Calculated properties

compound & case & functional & remark & result \\
\hline
α-cristobalite SiO2(101) with a single-silanol surface concentration of 4.9 × 10¹⁴ cm⁻² & reaction Ta-O-H* + SiH3(NiPr2) → Ta-O-SiH3* + HNiPr2 (next cycle's ligand exchange; following O-H* + TaCl5 → O-TaCl4* + HCl and then O-TaCl4* + H2O → O-TaCl3(OH)* + HCl and then O-TaCl3(OH)* + H2O → O-TaCl2(OH)2* + HCl and then O-TaCl2(OH)2* + H2O → O-TaCl(OH)3* + HCl and then O-TaCl(OH)3* + H2O → O-Ta(OH)4* + HCl; the grafted Ta is bonded to one O and one OH of the surface), 1.63 nm² cell & RPBE//r2SCAN+rVV10 & r2SCAN+rVV10 missed its lab check on barriers; a barrierless path may exist; a higher saddle may lie on the way; the saddle covers only a later part of the step & ΔE‡ from the start of the reaction path 0.14 eV; relative energy of the TS (separated reactants = 0) 0.28 eV; overall activation energy (maximum energy increase from any state to any later state, including desorption) 0.33 eV \\
Ge(100)-(2×1):H with one H per dimer atom & etch step (*Ge)2GeH2 → the surface without it + GeH2(g) (GeH2 leaving; once the site has reacted with 1 H2), 1.28 nm² cell & rev-vdW-DF2//r2SCAN+rVV10 & r2SCAN+rVV10 missed its lab check on barriers; a lower path may exist; no saddle was found & activation energy 3.32 eV \\
Pd(111) with 3.8 Cl per nm² on its terrace & etch step *PdCl + *Cl → PdCl2(g) (the Pd is an adatom, and takes Cl from the terrace), 1.05 nm² cell & r2SCAN+rVV10 & not checked against measurements; r2SCAN+rVV10's magnetism here may be an artefact; the saddle may be that of another motion & activation energy 0.05 eV; barrier for the reverse step, starting from the adsorbed products 0.51 eV \\
OSG (SiCOH) with one methyl group per three Si atoms (modeled as Si30C10O55H30) & reaction Si-CH3 + HBr → Si-Br + CH4 of one molecule with one Si-CH3 bond, at the bond with the lowest transition state found & r2SCAN on r2SCAN+rVV10 geometries & barely checked against measurements; the glass is a bond-switching model; probably about 0.2 eV too low, to judge by coupled cluster on molecules & E_act with respect to the molecule's most favorable state next to the bond 1.70 eV \\
otherwise uncovered (110) surface of InP & reaction H2(g) + Cl* → H* + HCl(g) (exchange with a surface group; the molecule's H atom bonds to the surface group's Cl atom, and the rest of the molecule stays on the surface) at a surface In atom, a neighbouring P bears H, 1.47 nm² cell & r2SCAN+rVV10 & not checked against measurements; the products lie above the transition state; the saddle covers only part of the step & activation energy relative to the initial point of the path 0.52 eV; saddle-point energy relative to the separated reactants 0.40 eV; overall activation energy, largest rise from any state to a later one, with desorption included 1.38 eV \\
hydroxylated monoclinic HfO2(001) with 7.6 bridging OH/nm² & reaction O-H* + MgCp2 → O-Mg(C5H5)* + CpH (first ligand exchange), 1.06 nm² cell & r2SCAN+rVV10 & this method missed its lab check on barriers; a higher saddle may lie on the way & activation energy from the adsorbed state 0.32 eV; saddle-point energy relative to the separated reactants -0.87 eV; ΔE‡_rev (adsorbed products) 0.70 eV \\
NH2/NH-terminated a-Si3N4 (4.3 NH2 nm⁻², 4.3 NH nm⁻²) & etch step (*N)SiF3 + HF(g) → *NH + SiF4(g) (HF breaking the last Si-N back bond; once the site has reacted with 2 HF; the site also has a dative bond to *NH2), at the Si that starts bonded to F at 1.61, F at 1.61, F at 1.63, N at 1.73 and N at 2.15 Å, whose 1.73 Å bond breaks, 1.16 nm² cell & HSE06-D3(BJ)//r2SCAN+rVV10 with a CCSD(T) cluster correction & r2SCAN+rVV10 missed its lab check on barriers; a barrierless path may exist; its edge-sharing tetrahedra may be unusually reactive; one patch of a glass that a learned potential made; one site of one small amorphous model; the saddle covers only part of the step; the surface is metastable, as it has a lower form & activation energy from the adsorbed state 1.55 eV; relative TS energy (separated reactants = 0) 0.73 eV; reverse energy barrier ΔE‡ relative to an intermediate 1.90 eV \\
bare GaAs(110) & etch step *AsH2 + *AsH → *As + AsH3(g) (AsH3 forming from AsH2 and a neighbouring AsH; once the site has reacted with 3 HF), 1.35 nm² cell & HSE06-D3(BJ)//r2SCAN+rVV10 & not checked against measurements; a higher saddle may lie on the way; the initial surface may have a lower form; the reference surface relaxed to a lower form; the saddle covers only a later part of the step & activation energy 1.68 eV \\
clean GaSb(110) surface & reaction NH2N(CH3)2(g) → NH2* + N(CH3)2* (dissociative adsorption; NH2 goes to the Sb atom and N(CH3)2 to the Ga atom) at two bonded surface atoms (bare Ga and bare Sb), 1.58 nm² cell & RPBE//r2SCAN+rVV10 & r2SCAN+rVV10 missed its lab check on barriers; its electronic state is in doubt & activation energy from the adsorbed state 1.60 eV; saddle-point energy relative to the separated reactants 1.15 eV; activation energy for the back reaction 1.48 eV \\
zinc-blende ZnS(110) with 1 ML H2S relative to surface Zn, 1/3 ML of it dissociated into SH and H & reaction S-H* + Si2Cl6 → S-Si(SiCl3)Cl2* + HCl (first ligand exchange; SiCl3 = trichlorosilyl), 1.22 nm² cell & r2SCAN+rVV10 & this method missed its lab check on barriers; the reference surface relaxed to a lower form & activation energy from the adsorbed state 0.70 eV; saddle-point energy relative to the separated reactants 0.21 eV; ΔE‡_rev (adsorbed products) 0.61 eV; overall activation energy, largest rise from any state to a later one, with desorption included 0.70 eV \\
hydrogen-passivated silicon (110) surface outside the reaction site & reaction Ge2H6(g) → Ge2H5* + H* (dissociative adsorption) at two top atoms that face each other across a trough (bare Si and bare Si), 1.25 nm² cell & rev-vdW-DF2//r2SCAN+rVV10 & r2SCAN+rVV10 missed its lab check on barriers; a barrierless path may exist & activation energy from the adsorbed state 0.04 eV; saddle-point energy relative to the separated reactants -0.46 eV; activation energy for the back reaction 2.17 eV; overall kinetic barrier (largest cumulative energy climb between any state and a later one) 0.04 eV \\
Ta(110) clean surface & reaction WCl4* → WCl3* + Cl* (further dissociation; following WCl5 → WCl4* + Cl*; the grafted W is bonded to four Ta of the surface), 1.23 nm² cell & rev-vdW-DF2//r2SCAN+rVV10 & not checked against measurements; the starting surface has a lower form & activation energy 0.00 eV \\